Calculated properties

Task: estimate the one-shot HSE06 on r²SCAN+rVV10 orbitals and geometries result for an m-Hf0.5Zr0.5O2 (010) slab in vacuum (P21/c, 6 cation layers) (1 HCl adsorbed on each side of the slab per 27 Å² cell, alternating Hf and Zr cation planes) (remark: not checked against measurements).
Answer: surface energy σ (mean of both faces, relative to the crystal and free HCl at 0 K) 0.75 J/m^2, energy with respect to the bulk monoclinic (P21/c) phase and isolated HCl at 0 K 208.2 meV per cation and ΔE_ads per HCl vs. the bare slab (exothermic if negative) -0.998 eV

Task: estimate the HSE06 result for a pair made of the N interstitial and substitutional Sb in diamond cubic silicon [No. 227] (spin magnetic moments of 0 and 1 μB in charge states +2 and +1, respectively).
Answer: ΔQ (+2/+1) 1.84 amu^½ Å and max. atomic displacement, +2/+1 0.31 Å

Task: estimate the B3LYP-D4/C-PCM result for the aqueous cleavage of the B-O bond of [B(OH)3-OH]⁻ by H2O2 (keeping its O-O bond) (3 extra explicit H2O, [etchant] = 1 M, dissociative mechanism) (remark: this method missed its lab check).
Answer: ΔG at 25 °C from the lower to the upper of the two points defining the ωB97M-V barrier 37.6 kJ mol⁻¹

Q: What does r²SCAN+rVV10 with HSE06 band edges give for the As interstitial in 2H-tungsten disulfide (remark: a lower state may be missing)?
A: The (+1/+2) CTL above the VBM is 0.33 eV, the (+1/+2) CTL below the CBM is 1.25 eV, the (-1/+1) CTL above the VBM is 0.57 eV and the (-1/+1) CTL below the CBM is 1.01 eV.

Q: What does r2SCAN give for a freestanding [100]-oriented nanowire, 1.07 nm in diameter, of gold (Au) [No. 225] (21 atoms per unit cell, T = 300 K, transport along the wire axis) (remark: not checked against measurements)?
A: The ballistic conductance G_b with E_F shifted by -0.2 eV is 9.99 G₀, the ballistic conductance G_b with E_F shifted by -0.1 eV is 10.1 G₀, the ballistic conductance G_b with E_F shifted by +0.1 eV is 11.7 G₀ and the ballistic conductance G_b with E_F shifted by +0.2 eV is 11.7 G₀.

Task: estimate the r²SCAN+rVV10 result for a single Ag adatom on suspended graphene with a Stone–Wales (55-77) defect (at its energetically most favourable site) (remark: the atom heals the defect).
Answer: perpendicular distance from the mid-plane of the sheet 2.77 Å, Bader charge on the Ag atom 0.01 e, Hirshfeld spin population of Ag, N↑ − N↓ 0.86 μB, total spin moment M_tot 1 μB and r_min(Ag–C) 2.76 Å

Task: estimate the r²SCAN+rVV10 result for the reaction Hf* + 4 F* + H(Me2amd)(g) → Hf vacancy + HfF3(Me2amd)(g) + HF(g) (Me2amd = N,N'-dimethylacetamidinate) at a top Hf atom (originally bonded to 6 F) on HfF4(100) (1.52 nm² supercell) (remark: this method missed its lab check on which materials etch).
Answer: energy change of the overall reaction per etched atom 3.84 eV

Task: estimate the RPBE on r²SCAN geometries result for Ta-site La in amorphous Ta4N5 (sample mean, one value per site) (remark: not checked against measurements; a learned potential made the glass).
Answer: substitution energy with bulk La and bulk Ta as reference states 0.08 eV

Q: What does DLPNO-CCSD(T)/CBS//B3LYP-D4 plus ωB97M-V/SMD solvation give for H3PO4 + Ga(OH)2(PH2)(H2O) = P(O)(OH)2(OGa(OH)2(H2O)) + PH3 (aqueous, forward reaction) (non-ionized species at 1 mol·L⁻¹ in pure water, solvent not modeled explicitly) (remark: checked against only a few measurements)?
A: The Gibbs free energy of reaction at 25 °C is -52.4 kJ mol⁻¹.

Q: What does r²SCAN+rVV10 give for wurtzite AlN with Zn on 8.33% of the cation sites and Si on 8.33% of the cation sites (stress-free, one quasi-random Al40Zn4Si4N48 cell, uniform polarization reversal through the layered hexagonal structure)?
A: The mean anion displacement relative to the cations is 1.190 Å and the average effective charge carried by an anion during switching is -2.97 e.

Q: What does RPBE//rev-vdW-DF2 give for H(ads) on RuAl(100) (Al termination, Ru precoverage 22.3 nm⁻²) (supercell area of 1.07 nm²) (remark: the same calculation in rev-vdW-DF2 missed its lab check on clean surfaces; the surface itself rearranges; the layer rearranges into a lower form than its reference; the layer is metastable)?
A: The formation energy with H2(g) as the reference state is -0.26 eV and the coverage-induced change in adsorption energy from the clean surface (positive if weaker) is -0.10 eV.

Task: estimate the r²SCAN with semicore states result for an O atom (bonded to 2 In and 1 Zn at 1.94 to 2.06 Å) in non-crystalline In–Ga–Zn oxide with [In]:[Ga]:[Zn] = 10:1:1 (pristine, quenched model 1) (remark: such values missed their lab check; a learned potential made the glass).
Answer: ¹⁷O quadrupole coupling constant (C_Q) 5.84 MHz

Task: estimate the r²SCAN with a full core hole result for an O atom (neighbours Zn at 1.91 Å (which has 3 O), Zn at 2.01 Å (4 O), Zn at 2.08 Å (4 O), Zn at 2.11 Å (4 O), Zn at 2.47 Å (5 O)) in amorphous indium-zinc oxide (1:3 In:Zn) (no defects, quench #3, broadening = 1 eV, energy calibrated to expt. ZnO peak) (remark: such values missed their lab check; a learned potential made the glass).
Answer: oxygen K-edge XAS onset (0.25 Mb cross-section threshold) 531.84 eV, center of mass of the O K-edge XAS spectrum between 528 and 548 eV 538.50 eV, energy of the 1st of 3 peaks in the oxygen K-edge X-ray absorption spectrum 533.5 eV, position of the 2nd of 3 oxygen K-edge absorption peaks 543.1 eV and O K-edge photoabsorption peak location (no. 3 of 3) 547.2 eV

Task: estimate the ωB97M-V//ωB97X-D3(BJ) result for gas-phase CH2FCH2 fragmenting into C2H3F and atomic hydrogen (parent molecule: 2-fluoroethyl radical) (remark: not checked against measurements).
Answer: bond cleavage energy at 0 K 1.36 eV

Task: estimate the HSE06 ΔSCF on r²SCAN+rVV10 geometries result for an O atom (bonded to H and C; donating an H bond to O) of intact adsorbed acetic acid on SiO2 (amorphous, dried, strained and exposed Si, free OH: 1.4/nm²) (areal coverage of 0.69 per square nanometer) (remark: not checked against measurements; one small patch, and a learned potential made the glass; the surface is metastable, as it has a lower form; at best metastable, as a reacted form is lower).
Answer: O 1s core-electron binding energy shift (ΔCEBE) relative to the O with bonded neighbours H and C in AcOH vapour 0.24 eV

Q: What does ωB97M-V//ωB97X-D3(BJ) give for the gas-phase reaction GeH2FCl⁻ → GeHFCl⁻ + H (remark: not checked against measurements)?
A: The dissociation energy D_0 is 1.20 eV.

Q: What does rev-vdW-DF2//r²SCAN+rVV10 give for the reaction Mo(PhEt)2 → C16H19Mo* + H* (by C-H scission, on the surface's metal atoms; Mo(PhEt)2 = bis(ethylbenzene)molybdenum) at a full inhibitor layer of butanethiol (bound by BuSH → C4H9S* + ½ H2; 5.6 per nm²) on bare TiN(100) (1.78 nm² cell) (remark: not checked against measurements; a structure isn't fully relaxed; from a constrained structure, not a true saddle; the inhibitors move aside, over an unknown barrier; the reference layer relaxed to a lower form)?
A: The ΔE_TS (vs. separated reactants) is 4.16 eV and the ΔE_TS, inhibited minus uninhibited surface, each at its best site is 3.98 eV.

Q: What does r²SCAN+rVV10 give for Ti(NMe2)4 adsorbed on fluorinated monoclinic ZrO2(-111), with 18.0 F per nm² (adsorbed as the whole molecule, 0.75 per square nanometre) (remark: the surface is metastable, as it has a lower form; a bond of the surface opens)?
A: The substrate deformation energy E_def,sub is 1.70 eV, the distortion energy of the adsorbate, E_dist,ads is 1.27 eV, the E_int between the deformed adsorbate and surface is -4.21 eV and the nonlocal dispersion contribution to the adsorption energy is -0.86 eV.

Q: What does r²SCAN+rVV10 give for polar orthorhombic (Pca21) Hf0.5Zr0.5O2 with Te on 6.25% of the cation sites (unstressed, one Hf15Zr15Te2O64 SQS, uniform polarization inversion, SA-type oxygen displacement across the cation planes, Pbcm structure on the path)?
A: The mean anion displacement relative to the cations is 0.712 Å and the average effective charge carried by an anion during switching is -2.09 e.

Q: What does r²SCAN-D4//ωB97X-D3(BJ) give for an intermediate of the gas-phase ligand exchange ZnCl2 + BH3 → ZnHCl + BH2Cl (singlet, with both the old and the new bonds) (remark: not checked against measurements)?
A: The enthalpy relative to the separated reactants at 298 K is -71.9 kJ mol⁻¹.

Task: estimate the B2GP-PLYP-D3(BJ)//ωB97X-D3(BJ) result for the gas-phase dissociative electron attachment e⁻ + IrCp(NCMe) → IrCp⁻ + MeCN (NCMe: acetonitrile) (remark: not checked against measurements).
Answer: thermochemical onset at 0 K 0.77 eV

Task: estimate the r²SCAN+rVV10 result for perovskite-phase SrTiO3 with Mg occupying 1 of the Sr sites in 8 formula units (stress-free, space group Amm2) (remark: not checked against measurements).
Answer: calculated VBM–CBM gap 2.60 eV

Q: What does transition-state theory on rev-vdW-DF2//r²SCAN+rVV10 (no better than guessing on published processes) give for the initial uptake of HfCl4 after the inhibitor acetylacetone (enol) (100 Pa; a layer with a one-molecule gap in each cell wherever it stays) on uncovered W(110) vs. NH2/NH-terminated amorphous Si3N4 (4.3 and 4.3 per nm² respectively) (p_precursor = 10 Pa) (remark: this method missed its lab check on sticking probabilities; first steps on ideal surfaces, not a film's selectivity; one patch of a glass that a learned potential made; the slab has a lower form; this approach missed its lab check on selectivity; uptake on Si3N4 may be too high; uptake on W(110) may be too high)?
A: The log10[uptake rate on W(110) / uptake rate on Si3N4] at 150 °C is 0.0, the log10[uptake rate on W(110) / uptake rate on Si3N4] at 250 °C is 0.0 and the log10[uptake rate on W(110) / uptake rate on Si3N4] at 350 °C is 0.0.

Q: What does r2SCAN give for an extra Al atom in amorphous W36Si14N50 (relaxed from the largest voids, mean over sites) (remark: a learned potential made the glass)?
A: The QTAIM charge of Al at the equilibrium position is 2.35 e, the V_Bader(Al) at the energy minimum is 5.3 Å³, the magnetic moment of Al at rest is 0.0 μB and the relaxed NN distance around Al is 1.87 Å.

Q: What does RPBE//PBE0-D3(BJ) give for the gas-phase reaction Si(CH3)3(OC(CF3)(CHC(CF3)(O))) → Si(CH2)(CH3)(OC(CF3)(CHC(CF3)(O))) + CH4 (remark: not checked against measurements)?
A: The molar reaction enthalpy at 298 K is 95.5 kJ mol⁻¹.

Task: estimate the PBE0-D3(BJ) on r²SCAN+rVV10 geometries result for the reaction Si-O + HF → Si-F + H-O of one molecule with one Si-O bond in amorphous Si44O66 cell representing SiOₓ at x = 1.5 (single representative bond, d(Si–O) = 1.63 Å, ∠Si–O–Si = 146°, attacked Si bonded to 3 O + 1 Si, leaving O to 2 Si) (remark: the glass is a bond-switching model).
Answer: calculated band gap at Γ of the host cell before the molecule is added 4.65 eV, calculated Γ–Γ gap of the periodic cell at the reactant-complex geometry 4.60 eV, calculated transition-state band gap at Γ 4.47 eV and calculated HOMO–LUMO gap of the product cell at Γ 4.66 eV

Q: What does HSE06 give for a Re-on-Ga substitution in monoclinic gallium(III) oxide (ground-state configuration in each charge state) (remark: the supercell may bias an open shell's anisotropy; not checked against measurements)?
A: The lowest principal value of the defect elastic dipole, q = +2, Fermi energy at the valence-band maximum (expansion positive) is 2.8 eV, the P_2 (principal elastic dipole components ordered P_1 ≤ P_2 ≤ P_3, positive = expansive), q = +2, E_F = E_VBM is 5.2 eV and the maximum principal elastic dipole, charge +2, E_F − E_VBM = 0 (positive for expansion) is 8.0 eV.

Q: What does B3LYP-D4/C-PCM give for the intermediate in the aqueous cleavage of the Si-N bond of SiF-NH at a corner of the cage Si4(NH)6, whose other corners bear H (a cluster model of silicon nitride) by HF with H3O⁺ (3 further explicit waters, etchant at 1 mol/L, its parts already together, associative path; at this point: adduct)?
A: The interatomic distance r(Si-N) for the bond to the departing group is 2.162 Å.

Task: estimate the PBE0-D3(BJ)//ωB97X-D3(BJ) result for the gas-phase dissociative ionization e⁻ + CoOI → CoO⁺ + I + 2 e⁻ (remark: not checked against measurements).
Answer: thermochemical onset at 0 K 11.52 eV

Q: What does RPBE//rev-vdW-DF2 give for the reaction 2 MoSi2(s) + MoH2Cp2(g) → 3 MoC(s) + 4 SiC(s) + 3 CH4(g) (remark: this method missed its lab check, putting depositions too far uphill)?
A: The reaction energy (electronic) is -3.39 eV, the reaction Gibbs energy at 200 °C with all gaseous species at partial pressures of 1 bar is -4.51 eV, the reaction Gibbs energy at 300 °C with all gaseous species at partial pressures of 1 bar is -4.71 eV and the reaction Gibbs energy at 400 °C with all gaseous species at partial pressures of 1 bar is -4.90 eV.

Task: estimate the G₀W₀@r²SCAN + r²SCAN relaxation energies result for a Ge-on-Hf substitution in hafnium silicate (HfSiO4) [No. 141] (remark: the host's gap may be too narrow; not converged with the cell's size; not checked against measurements).
Answer: (-2/0) CTL above the VBM 4.22 eV

Q: What does LC-ωPBE-D3(BJ)/SMD//B3LYP-D4 give for the aqueous cleavage of the Ti-N bond of Ti(OOH)(OH)2-NHTi(OH)3 (a cluster model of titanium nitride in peroxide) by OH⁻ (hydrolysis reaction, 3 additional explicit waters, etchant concentration 1 mol/L) (remark: this method missed its lab check; includes the metal's uptake of water; the metal may hold too few waters; forms with a further bridge, which can be much lower, were left out)?
A: The ΔG_RC relative to isolated reactants (T = 25 °C) is -32.4 kJ mol⁻¹, the transition-state Gibbs energy with respect to the separated reactants (Ti–N scission, 25 °C) is -17.6 kJ mol⁻¹ and the ΔG of the product complex vs. separated reactants (25 °C) is -122.5 kJ mol⁻¹.